Simulation summary

formula, space group, system, theory, remark, isotropic ⁶⁹Ga hyperfine coupling a [MHz], axial ⁶⁹Ga hyperfine coupling b (A∥ = a + 2b) [MHz]
wurtzite GaN, P63mc, "Cd on Ga's site next to interstitial Li, charge +1, spin 1/2, about Cs symmetry, nucleus: Ga with 4 N at 1.94 Å, 1.94 Å from the atom with the most spin, mean of 2 alike", r2SCAN on HSE06 geometries, the isotropic part lacks core polarization; in a test radical the isotropic part was over 25% off the all-electron value, -71.1, 2.20
monoclinic Ga2O3, -, "In–S defect pair (InGa–SO), charge +1, spin 1/2, on the O site with 3 Ga at a mean 1.91 Å and the Ga site with 6 O at a mean 2.00 Å, about C1 symmetry, nucleus: Ga with 3 O at 1.81 to 1.83 Å and 1 S at 2.23 Å, 2.23 Å from the atom with the most spin", PBEsol on HSE06 geometries, this charge is never the stable one; the isotropic part lacks core polarization, -31.4, -1.04